1. Sn2Si3Ge5 (C2): PET-OMat-S (machine-learned potential) formation energy 0.05 eV atom⁻¹
2. hexagonal Nb2W3C2N3 (P-6m2): PBEsol (remark: doubtful: it includes the strain energy of another functional's geometry) formation energy -0.73 eV atom⁻¹
3. In4PBi3 (Amm2): LDA formation energy 0.04 eV atom⁻¹
4. cubic Na4I3Cl (Pm-3m): PBE formation energy -1.47 eV atom⁻¹
5. cubic Rb2WTlF6 (Fm-3m): PBEsol formation energy -2.08 eV atom⁻¹
6. cubic Nb4C3N (Pm-3m): PBE (remark: doubtful: it includes the strain energy of another functional's geometry) formation energy -0.72 eV atom⁻¹
7. orthorhombic Zr3ScN (Cmcm): PBE formation energy -0.73 eV atom⁻¹
8. hexagonal W6ZnSiSe6 (P-6): PET-OMAD-S (machine-learned potential) formation energy -0.06 eV atom⁻¹
9. cubic SbO2 (Fm-3m): PBEsol formation energy -1.13 eV atom⁻¹; vs observed: Sb2O4 (phase not stated): formation enthalpy = -907.5 kJ/mol (298 K)
10. monoclinic Al4P2AsSb (Cm): PBE+D3(BJ) (remark: doubtful: it includes the strain energy of another functional's geometry) formation energy -0.36 eV atom⁻¹
11. trigonal WNbSe2Te2 (P3m1): rev-vdW-DF2 formation energy -0.45 eV atom⁻¹
12. tetragonal GeInSbSe4 (I-4m2): PBE formation energy -0.22 eV atom⁻¹